First-principles data

The (11-20) surface of SrIn2P2 in P63/mmc (8.3 Å film) was studied in rev-vdW-DF2, where its electron affinity equals 3.50 eV.

Within PBEsol, Ga2Al3As4Sb (11-20) in R3m (film 8.2 angstroms in thickness) is found to have an electron affinity of 4.24 eV.

Within PBE, a sheet of WS3 in P4/ncc (2 layers) is found to have an electron affinity of 4.76 eV.

Ca2Zn2S3Se (11-20) in P3m1 (film 6.3 angstroms in thickness) was studied in PBE, where its electron affinity equals 2.82 eV.

Within WC, In2GaP2Sb (11-20) in P3m1 (film 8.5 angstroms in thickness) is found to have an electron affinity of 4.00 eV.

Within HSE06@PBE, Si (001) in C2/m (7.9 Å film with H-terminated surfaces) is found to have an electron affinity of 3.64 eV.

A (0001) film of Ga2O3 (~9 Å thick, outermost Ga replaced by In) was studied in HSE06@PBE, where its electron affinity equals 3.39 eV.

Within PBE+U+D3(BJ), InCu3O2 (0001) in R-3m (film 9.8 angstroms in thickness) is found to have an electron affinity of 3.99 eV.

InAlP2 (010) in Pmc2_1 (film 20.8 angstroms in thickness) was studied in HSE06@PBE (remark: doubtful: the step to a band edge, which was taken from another method's bands, may not hold here), where its electron affinity equals 3.64 eV.

Within r2SCAN, a (110) film of Na2Se (thickness: approx. 10 Å) is found to have an electron affinity of 2.24 eV.

The (110) surface plane of tiemannite (HgSe) (film 13.0 angstroms in thickness) was studied in r2SCAN, where its electron affinity equals 4.98 eV.

SiTe2 (110) in I-42d (film 6.7 angstroms in thickness) was studied in PBE0@PBE, where its electron affinity equals 3.59 eV.